osmium (Os) (space group P6₃/mmc, no. 194), under uniaxial tension along [21̄1̄0], all other stress components relaxed / DFT (r2SCAN) / shortest Os–Os bond length at peak stress among bonds present in the unstrained crystal: 2.62 Å / d_max(Os–Os) at peak stress over the neighbour pairs of the undeformed lattice: 3.08 Å